Computed values

- gas-phase reaction GaBr3(C2H4) → GaBr3 + C2H4: ωB97M-V//PBE0-D3(BJ) (remark: this method missed its lab check; a ligand is only loosely held) bond dissociation energy at 298 K (as an enthalpy) 38.2 kJ/mol, ΔG_r at 298 K and 1 bar -1 kJ/mol, ΔG_r at 500 K and 1 bar -29 kJ/mol, ΔG_r at 700 K and 1 bar -57 kJ/mol
- gas-phase reaction TiF4(NH3) → TiF4 + NH3: ωB97M(2)//PBE0-D3(BJ) (remark: not checked against measurements) bond dissociation energy at 298 K (as an enthalpy) 74.0 kJ/mol
- gas-phase reaction BMe2(CF3) → BMe2 + CF3: ωB97M(2)//PBE0-D3(BJ) (remark: not checked against measurements) bond dissociation energy at 298 K (as an enthalpy) 446.8 kJ/mol
- gas-phase reaction PdCl2(PMe3)2 → PdCl(PMe3)2 + Cl: CCSD(T)//PBE0-D3(BJ) (remark: not checked against measurements) bond dissociation energy at 298 K (as an enthalpy) 360.9 kJ/mol